{"formula": "KNaTaNbO6", "sg": "F-43m", "xc": "DFT-r2SCAN", "remark": "doubtful: the cell and its end members may not have kept one structure", "energy of mixing from K2TaNbO6 and Na2TaNbO6 in the Fm-3m structure [meV/atom]": 2.516}